Task: estimate the r²SCAN result for gallium-site germanium in tetragonal BaZn3Ga4 (P4/mmm, No. 123) (1/16 substitution).
Answer: a-axis lattice constant 4.455 Å, unit cell dimension c 8.146 Å, mean dopant-site bond length (CN = 5) 2.651 Å and change in cell volume per atom 0.053 %

Task: estimate the sX-LDA result for rhombohedral SrZrPI (R3m, No. 160) (remark: doubtful: the average over energy may be far from the value at the Fermi level itself, and can even change the other way).
Answer: density of states within about 0.4 eV of the Fermi energy 0.555 states/eV per atom

Task: estimate the r2SCAN+rVV10 result for aluminum-site zinc in rhombohedral BaSrPdAl (R3m, No. 160) (1/7 substitution).
Answer: density of states within about 0.4 eV of the Fermi energy 0.841 states/eV per atom

Q: What does HISS give for a nanosheet of monoclinic Sn4PtS8Se2 (Cm, No. 8) (2 layers thick) (remark: doubtful: the reference from which the result counts may be unsound)?
A: The conduction band minimum below the vacuum level is 4.8 eV.

Q: What does GGA-PBEsol give for the (10-10) surface of Y3Sb2S (P-3m1) (10.8 Å film)?
A: The density of states within about 0.2 eV of the Fermi energy is 0.608 states/eV per atom.

Task: estimate the revTPSS result for monoclinic SrPb2B3P3O15 (C2, No. 5) (remark: doubtful: it includes the strain energy of another functional's geometry).
Answer: mixing energy relative to PbBPO5 and SrBPO5 in the P3221 structure -0.566 meV per atom

Task: estimate the HSE result for the (0 1 0) surface plane of orthorhombic Cd2STe (Pmc21, No. 26) (22.5 Å slab).
Answer: ⟨dNN⟩ 2.623 Å, geometric slab thickness excluding atomic radii 20.76 Å and minimum interatomic distance 2.560 Å

Task: estimate the r²SCAN result for silver-site zinc in hexagonal Co3Ag (P-6m2, No. 187) (1/9 substitution).
Answer: spin polarisation near the Fermi level -68.18 %

Q: What does rev-vdW-DF2 give for a neutral cadmium monovacancy (next to 2 S and 2 Te) in monoclinic CdHgSTe (Pm, No. 6) (24-atom supercell, referenced to the pure elements) (remark: doubtful: it includes the strain energy of another functional's geometry)?
A: The E_f is 2.1 eV.

Q: What does GGA-PBEsol give for tetragonal Ba2TiSnS6 (P4mm, No. 99)?
A: The theoretical bandgap is 0.0 eV.

Q: What does HSE give for monoclinic Sc3InAl2N6 (Pm, No. 6)?
A: The theoretical largest spacing between adjacent energy levels near the Fermi level is 2.244 eV and the theoretical energy separation between the highest filled and lowest empty states is 2.244 eV.

Q: What does GGA-PBEsol give for Ta4AuC2As (P-6m2)?
A: The lowest optical phonon frequency at Γ (imaginary shown as negative) is 66.55 cm⁻¹.

Q: What does BEEF-vdW give for the (1 1 0) surface plane of tetragonal MnFe2F8 (I-42m, No. 121) (10.0 Å slab) (remark: not the ground state; doubtful: it includes the strain energy of another functional's geometry)?
A: The E_surf is 0.4 J/m^2.

Q: What does optB86b-vdW give for a sheet of Sb3AsS6 (P21/m) (2 layers)?
A: The conduction band minimum below the vacuum level is 4.9 eV.

Task: estimate the SOGGA result for the (11-20) surface plane of trigonal Pt2NiAgAl6 (P3m1, No. 156) (4.2 Å slab).
Answer: theoretical bandgap 0.0 eV

Task: estimate the GGA-PBEsol result for tetragonal Ta2AlO6 (P42/mnm, No. 136).
Answer: enthalpy of formation -2.9 eV atom⁻¹

Task: estimate the r2SCAN+D3(BJ) result for monoclinic In5Ga3Se8 (Pm, No. 6).
Answer: a-axis lattice constant 6.792 Å, length of lattice vector b 3.911 Å and unit cell dimension c 16.61 Å

Task: estimate the SCAN+rVV10 result for aluminum-site iridium in NiAs-type AlP (6.25% Ir doping).
Answer: density of states within about 0.4 eV of the Fermi energy 0.115 states/eV per atom

Q: What does optB88-vdW give for a neutral Cd vacancy in CsLiCdO2 (C2/m) (30-atom cell, from the pure elements) (remark: doubtful: it includes the strain energy of another functional's geometry)?
A: The E_f is 3.8 eV.

Q: What does r²SCAN give for monoclinic Mo2STe3 (C2/m, No. 12)?
A: The theoretical smallest direct gap is 1.082 eV.

When Cu0.2Au0.8 (alloy) is measured, the mean surface energy is 1.14 J/m² (1123 K).
Task: estimate the GGA-PBEsol result for the (1 0 1) surface plane of tetragonal Au4Cu (I4/mmm, No. 139) (5.7 Å slab).
Answer: E_surf 1.1 J/m^2

Q: What does HSE give for a nanosheet of V2Pt3S3Se7 (remark: doubtful)?
A: The conduction band minimum below the vacuum level is 4.9 eV.

Task: estimate the r2SCAN+rVV10 result for a neutral potassium monovacancy in cubic K2NaCrF6 (Fm-3m, No. 225) (cell size N_atoms = 30).
Answer: theoretical largest spacing between adjacent energy levels near the Fermi level 3.173 eV and theoretical energy separation between the highest filled and lowest empty states 0.000 eV

Q: What does DFT-LDA give for the (110) surface of Sc5Ag4In (P4/mmm) (7.2 Å film)?
A: The E_vac − EF is 3.9 eV.